ScBi3O6 [P21/c], substitutional Pb impurity at the Bi site (Pb_{Bi}) (6-fold site), site fraction 1/12 by r2SCAN0 → theoretical widest gap near the Fermi level 1.836 eV, theoretical gap between filled and empty levels 1.803 eV, net spin moment of the cell 1 μB, largest spin moment on one atom 0.220 μB
L12 AuCu3(311) surface [Pm-3m], 4.5 Å slab by r2SCAN → mean distance to the nearest neighbour 2.486 Å, distance between the film's outermost nuclei 3.531 Å, shortest distance between two atoms 2.439 Å
Zr2GaC(11-20) surface [R3m], 6.6 Å slab by PBEsol → density of states within about 0.2 eV of the Fermi level 0.763 states/eV per atom
BiSb3S2Te4 [Pm], 2D sheet, layer number N = 1 by LDA (remark: doubtful) → ionization energy 5.26 eV
ordered TaMoSe2.5Te1.5 [P3m1], substitutional P impurity at the Te site (P_{Te}) (site 1 of 3), site fraction 1/9 by HSE06 (remark: doubtful: it includes the strain energy of another functional's geometry) → substitution energy 0.54 eV
K3SeO4F [I4/mcm], substitutional Cl impurity at the F site (Cl_{F}), site fraction 1/4 by DD-RSH-CAM → theoretical widest gap near the Fermi level 9.072 eV, theoretical gap between filled and empty levels 9.072 eV
WMo2Ru3 [P-6m2] by HSE06 (remark: doubtful: it includes the strain energy of another functional's geometry) → energy of formation 0.12 eV/atom
magnesium iron hexahydride [Fm-3m], neutral vacant Fe site (Va_{Fe}), 36 atoms per supercell by r2SCAN → theoretical widest gap near the Fermi level 0.616 eV, theoretical gap between filled and empty levels 0.396 eV
ZrSe2Cl2 [C2/m], sheet, 2 layers by HSE06+D3 → electron affinity 4.15 eV
Ti3Cu(110) surface [P4/mmm], 8.1 Å slab by HSE06 → density of states within about 0.2 eV of the Fermi level 0.942 states/eV per atom
Ti6WIr5(010) surface [Cmmm], 12.9 Å slab by HSE06 (remark: doubtful: it includes the strain energy of another functional's geometry) → surface energy 2.08 J/m2
K2AlH5 [P4/mmm], substitutional Si impurity at the Al site (Si_{Al}), site fraction 1/4 by r2SCAN+rVV10 (remark: doubtful) → net spin moment of the cell 0.407 μB, largest spin moment on one atom 0.011 μB